Computed values

Crystal  System  Method  Remark  Result
(100) face of bare copper  ordered monolayer of the phosphonic acid C8H19O3P (R-PO(OH)2 → RPO3* + H2, R = octyl), 3.94 molecules per nm², 1 per cell  optB88-vdW on rev-vdW-DF2 geometries  not checked against measurements  SAM formation energy per molecule vs the unfunctionalized surface and gas-phase precursor (negative if exothermic) -2.27 eV
(0001)-oriented α-Al2O3 with a hydroxylated surface (15.3 bridging OH sites/nm²)  ordered monolayer of the aminosilane C10H17NSi (O-H* + R-SiMe2(NMe2) → O-SiMe2R* + HNMe2, R = phenyl), 2.04 molecules per nm², 2 per cell  rev-vdW-DF2  not checked against measurements  SAM formation energy per molecule vs the unfunctionalized surface and gas-phase precursor (negative if exothermic) -0.69 eV; areal reaction energy ΔE/A (uncoated surface and gas as reference, ΔE < 0 favorable) -1.4 eV/nm²
clean monoclinic HfO2(001)  ordered monolayer of the thiol C8H18S (R-SH → RS* + H*, R = octyl, H* on a surface anion), 2.53 molecules per nm², 2 per cell  rev-vdW-DF2  not checked against measurements; includes a rearrangement of the surface  SAM formation energy per molecule vs the unfunctionalized surface and gas-phase precursor (negative if exothermic) -2.14 eV; areal reaction energy ΔE/A (uncoated surface and gas as reference, ΔE < 0 favorable) -5.4 eV/nm²
bare W(110)  ordered monolayer of the phosphonic acid C10H6F17O3P (R-PO(OH)2 → RPO3H* + ½ H2, R = 1H,1H,2H,2H-perfluorodecyl), 3.54 molecules per nm², 1 per cell  r2SCAN+rVV10 on rev-vdW-DF2 geometries  not checked against measurements  SAM formation energy per molecule vs the unfunctionalized surface and gas-phase precursor (negative if exothermic) -3.45 eV; surface work function prior to functionalisation 5.01 eV